First-principles data

When C14H9Cl2N in P-1 is calculated with r²SCAN+rVV10, the computed band gap is 2.7 eV.
We ran r2SCAN on tetragonal MgCrRh4In2 in P4/mmm (remark: metallic, and in good metals electrons carry most of the heat) and found that its bulk over shear modulus is 2.18, its longitudinal sound speed is 5.26 km/s, its transverse sound speed is 2.81 km/s, its mean sound speed is 3.14 km/s, its Debye temperature is 376 K and its minimum lattice thermal conductivity is 0.98 W/(m K).
We ran r2SCAN on rhombohedral Li5Au5Ge2 in R-3m and found that its mean Bader basin volume (Li) is 3.6 Å³, its mean Bader basin volume (Au) is 29.0 Å³ and its mean Bader basin volume (Ge) is 17.8 Å³.
We ran r2SCAN on Sr3Pt4Ge4 in Immm and found that its width of hyperbolic range is 0.48 eV and its mean interband ε2 from 800 to 2500 nm is 32.
When monoclinic Ba4IrAg3 in Pm is calculated with r2SCAN, the mean Bader basin volume (Ba) is 31.5 Å³, the mean Bader basin volume (Ir) is 37.4 Å³ and the mean Bader basin volume (Ag) is 34.9 Å³.
We ran r²SCAN+rVV10 on cubic Fr2ThI6 in Fm-3m and found that its energy above hull is 0.0 meV/atom, its density is 5.54 g/cm³ and its formation energy with spin-orbit coupling is -1.613 eV/atom.
We ran r2SCAN on Li4RuSbO6 in C2 and found that its nearest neighbours (Sb–O) is 1.99 Å, its nearest neighbours (Ru–O) is 2.01 Å and its nearest neighbours (Li–O) is 2.09 Å.
We ran HSE06 on orthorhombic NaAgHgCl4 in Imma and found that its computed least direct gap is 2.25 eV, its computed band gap with spin-orbit coupling is 2.22 eV and its computed least direct gap with spin-orbit coupling is 2.23 eV.
When tetragonal BaGa2Al2 in I4/mmm is calculated with r2SCAN, the volume is 23 Å³/atom.
When rhombohedral BaMg4Ag2Au in R-3m is calculated with r2SCAN, the reflectance (450 nm) is 71 %, the reflectance (550 nm) is 70 %, the reflectance (633 nm) is 72 % and the reflectance (650 nm) is 71 %.
We ran r2SCAN on trigonal LaScGa2Al2 in P-3m1 and found that its mean Bader basin volume (La) is 24.3 Å³, its mean Bader basin volume (Sc) is 12.3 Å³, its mean Bader basin volume (Ga) is 27.7 Å³ and its mean Bader basin volume (Al) is 15.9 Å³.
When triclinic C12H10Br4 in P-1 is calculated with r²SCAN+rVV10, the mean Bader basin volume (C) is 9.2 Å³, the mean Bader basin volume (H) is 6.6 Å³ and the mean Bader basin volume (Br) is 34.6 Å³.
When cubic Zr6ZnBi in Pm-3 is calculated with r2SCAN (remark: metallic, and in good metals electrons carry most of the heat), the bulk over shear modulus is 2.02, the longitudinal sound speed is 4.63 km/s, the transverse sound speed is 2.53 km/s, the mean sound speed is 2.82 km/s, the Debye temperature is 300 K and the minimum lattice thermal conductivity is 0.69 W/(m K).
We ran r²SCAN+U on Ce5V2O12 in P1 and found that its mean Bader charge (Ce) is 2.28 e, its mean Bader charge (V) is 2.06 e and its mean Bader charge (O) is -1.29 e.
We ran r2SCAN on tetragonal Ti3P in P42/n and found that its mean Bader basin volume (Ti) is 13.3 Å³ and its mean Bader basin volume (P) is 21.5 Å³.
When hexagonal Ba4Sr3 in P6/mmm is calculated with r2SCAN, the electrons outside the atoms per formula unit is 0.05.
We ran r2SCAN on tetragonal Pd2Pt5Zn in I4/mmm and found that its bulk modulus is 231 GPa.
When Ba2PuTaO6 in C2/m is calculated with r²SCAN+U, the mean Bader charge (Ba) is 1.58 e, the mean Bader charge (Pu) is 2.08 e, the mean Bader charge (Ta) is 2.99 e and the mean Bader charge (O) is -1.37 e.
When rhombohedral AgTi3Se6 in R-3 is calculated with r2SCAN, the field gradient Vzz (Ag) is -1.85 ×10²¹ V/m², the field gradient's asymmetry (Ag) is 0.00, the field gradient Vzz (Se) is 5.65 ×10²¹ V/m² and the field gradient's asymmetry (Se) is 0.53.
We ran r2SCAN on monoclinic Hf3Pd2Al4 in C2/m and found that its interband ε2 (0.5 eV) is 73, its interband ε2 (0.75 eV) is 49, its interband ε2 (1 eV) is 30, its interband ε2 (1.25 eV) is 21, its interband ε2 (1.5 eV) is 19 and its interband ε2 (2 eV) is 18.
When SmRh3 in P63/mmc is calculated with r2SCAN, the interband ε2 (0.5 eV) is 100, the interband ε2 (0.75 eV) is 64, the interband ε2 (1 eV) is 49, the interband ε2 (1.25 eV) is 45, the interband ε2 (1.5 eV) is 43 and the interband ε2 (2 eV) is 30.
When tetragonal Ca5Au2Zn in I4/mcm is calculated with r2SCAN, the electrons per atom (filled shells, Au 5d) is 9.8, the band centre from the Fermi level (filled shells, Au 5d) is -4.95 eV, the electrons per atom (filled shells, Zn 3d) is 10 and the band centre from the Fermi level (filled shells, Zn 3d) is -7.09 eV.
We ran r2SCAN on monoclinic KOsOF4 in C2/m and found that its shear modulus is 27.8 GPa, its Young's modulus is 67.9 GPa, its Poisson ratio is 0.22, its density is 5.36 g/cm³, its hydrostatic bulk modulus is 23.1 GPa and its universal anisotropy index is 8.1.
We ran r²SCAN+U on monoclinic Mn11Fe(PO4)12 in Pm and found that its magnetisation is 0.014 T.
We ran r2SCAN on rhombohedral LiPdF6 in R-3 and found that its states at the Fermi level per eV per atom of its element (Pd 4d) is 1.71 and its states at the Fermi level per eV per atom of its element (F 2p) is 0.53.
When triclinic C22H26F6N6O8PtS2 in P-1 is calculated with r²SCAN+rVV10, the mean Bader basin volume (N) is 13.7 Å³, the mean Bader basin volume (H) is 5.5 Å³, the mean Bader basin volume (Pt) is 20.7 Å³, the mean Bader basin volume (C) is 9.2 Å³, the mean Bader basin volume (O) is 16.8 Å³ and the mean Bader basin volume (S) is 4.8 Å³.
We ran r2SCAN on hexagonal ZrFe3B2 in P6/mmm and found that its volume is 11 Å³/atom.
When tetragonal La2Pt4CuGe3 in P-4m2 is calculated with r2SCAN, the interband ε2 (3 eV) is 10 and the interband ε2 (5 eV) is 8.2.
When orthorhombic TiZnSn in Cmmm is calculated with r2SCAN, the absorption of a small sphere in water (400 to 700 nm) is 13 μm²/μm³ and the absorption of a small sphere in water (700 to 1350 nm) is 5.2 μm²/μm³.
When monoclinic Sr4CaYCu4Ga2O14 in C2 is calculated with HSE06, the sizes of the largest moments within atomic spheres (Cu) is 0.62 μB.
When Rb2CoNpO6 in I4/mmm is calculated with r²SCAN+U, the energy above hull is 108 meV/atom, the density is 6.01 g/cm³ and the formation energy with spin-orbit coupling is -2.187 eV/atom.
When Bi4MnFe3O12 in P1 is calculated with r2SCAN, the mean spins with what they induce (Mn) is 3.78 μB.